Simulation summary

HSE06 on r2SCAN geometries run on InGaZnO₄ (amorphous), O atom (bonded to 1 In, 1 Ga and 1 Zn; 3.11 Å from the defect) at an O vacancy holding one H (charge +1; as H on metal; the missing O was bonded to 1 In and 2 Zn; nearest metals Zn at 2.0 Å, In at 2.1 Å, Zn at 2.3 Å, Ga at 2.8 Å and Ga at 3.0 Å) (remark: such values missed their lab check; a learned potential made the glass) finished: NQCC C_Q for ¹⁷O = 5.46 MHz